Ti₄AlSn₂N₂ (titanium aluminum tin nitride) (space group P6̄m2, No. 187); r2SCAN, for its lowest face; surface energy: 0.31 J/m^2; electron work function: 4.86 eV
Y₂Ru₃Si₃ (yttrium ruthenium silicide) (space group P4/nmm, No. 129); r2SCAN, for its lowest face; surface energy: 0.78 J/m^2; electron work function: 2.59 eV
Cu₂O₅Si₂ (space group Aea2, No. 41); r2SCAN+U+rVV10, for its lowest face; surface energy: 0.24 J/m^2; ionisation potential (IP) of the facet: 5.46 eV
HIn₂Nb₃S₆ (space group P3̄c1, No. 165); r2SCAN+rVV10, for its lowest face; surface energy: 0.21 J/m^2; electron work function: 3.59 eV
zinc-blende BP (space group F-43m); r2SCAN, for its lowest face; surface energy: 2.08 J/m^2; ionisation potential (IP) of the facet: 5.67 eV
ScZr₃C₃ (scandium zirconium carbide) (space group P2/m, No. 10); r2SCAN+rVV10, for its lowest face; surface energy: 1.89 J/m^2; electron work function: 3.46 eV
intermetallic Li₇SrCo₁₀Al₁₂ (space group Amm2, No. 38); r2SCAN, for its lowest face; surface energy: 0.32 J/m^2; electron work function: 2.96 eV
N₃OSc₄ (space group Pm3̄m, No. 221); r2SCAN, for its lowest face; surface energy: 1.37 J/m^2; electron work function: 1.86 eV
intermetallic Ti₆Fe₅In₂ (space group Cmmm, No. 65); r2SCAN, for its lowest face; surface energy: 0.74 J/m^2; electron work function: 4.19 eV
Y3Sb5O12 (space group I-43m); r2SCAN, for its lowest face; surface energy: 0.88 J/m^2
SrNiO3 (space group Pnma); r2SCAN+U, for its lowest face; surface energy: 0.73 J/m^2; ionisation potential (IP) of the facet: 4.73 eV
Th4TiN5 (space group Immm); r2SCAN, for its lowest face; surface energy: 1.22 J/m^2; electron work function: 2.62 eV
MoRe₃C₂ (molybdenum rhenium carbide) (space group P6̄m2, No. 187); r2SCAN, for its lowest face; surface energy: 3.51 J/m^2; electron work function: 4.93 eV
RbCa2Th2Ti4VO16 (space group P21/c); r2SCAN, for its lowest face; surface energy: 0.30 J/m^2; ionisation potential (IP) of the facet: 2.33 eV
intermetallic Na₂La₂Th₅ (space group P3̄m1, No. 164); r2SCAN+rVV10, for its lowest face; surface energy: 0.30 J/m^2; electron work function: 2.76 eV
SrRuO₄ (strontium ruthenium oxide) (space group I4₁/a, No. 88); r2SCAN, for its lowest face; surface energy: 0.44 J/m^2; ionisation potential (IP) of the facet: 5.36 eV
ordered Cs₀.₅K₀.₅Se (space group Pmc2₁, No. 26); r2SCAN+rVV10, for its lowest face; surface energy: 0.24 J/m^2
intermetallic MnNi (space group P4/nmm, No. 129); r2SCAN, for its lowest face; surface energy: 1.75 J/m^2; electron work function: 3.67 eV
Ag (space group R-3m); r2SCAN+rVV10, for its lowest face; surface energy: 1.20 J/m^2; electron work function: 4.45 eV; vs expt.: Ag (Fm-3m): work function = 4.52 eV
GaTiV₂N₂ (gallium titanium vanadium nitride) (space group P6₃/mmc, No. 194); r2SCAN, for its lowest face; surface energy: 1.72 J/m^2; electron work function: 3.68 eV
K₃CuS₂ (potassium copper sulfide) (space group R3̄c, No. 167); r2SCAN+rVV10, for its lowest face; surface energy: 0.32 J/m^2; ionisation potential (IP) of the facet: 2.73 eV
intermetallic CsPt₄Ga₃ (space group P4/mmm, No. 123); r2SCAN+rVV10, for its lowest face; surface energy: 0.49 J/m^2; electron work function: 1.51 eV
ordered Zr₀.₈Ti₀.₂C (space group R3̄m, No. 166); r2SCAN, for its lowest face; surface energy: 1.67 J/m^2; electron work function: 4.12 eV
AsLiO₆Te (space group P3̄1c, No. 163); r2SCAN, for its lowest face; surface energy: 0.26 J/m^2; ionisation potential (IP) of the facet: 7.89 eV
BaY₂Sc₂₉S₃₂ (barium yttrium scandium sulfide) (space group P4/mmm, No. 123); r2SCAN, for its lowest face; surface energy: 0.39 J/m^2
CsCaSb (cesium calcium antimonide) (space group P4/nmm, No. 129); r2SCAN+rVV10, for its lowest face; surface energy: 0.19 J/m^2; ionisation potential (IP) of the facet: 2.45 eV
CoVO₃ (cobalt vanadium oxide) (space group P1̄, No. 2); r2SCAN+U, for its lowest face; surface energy: 0.92 J/m^2; ionisation potential (IP) of the facet: 5.55 eV
Ba5Sb4Te3 (space group C2/m); r2SCAN+rVV10, for its lowest face; surface energy: 0.33 J/m^2; electron work function: 3.54 eV
Cu₄NaNi₂₀Ta₄Te₄ (space group P4/mmm, No. 123); r2SCAN+rVV10, for its lowest face; surface energy: 0.29 J/m^2; electron work function: 2.57 eV
Ge₄Pt₈SbSi₃Ti₈ (space group I4̄m2, No. 119); r2SCAN, for its lowest face; surface energy: 1.51 J/m^2
RbPt₂IrSe₆ (rubidium platinum iridium selenide) (space group P3̄1m, No. 162); r2SCAN+rVV10, for its lowest face; surface energy: 0.25 J/m^2; ionisation potential (IP) of the facet: 2.89 eV
TaW₁₀Mo₃As (tantalum tungsten molybdenum arsenide) (space group P4/nmm, No. 129); r2SCAN, for its lowest face; surface energy: 0.24 J/m^2; electron work function: 4.33 eV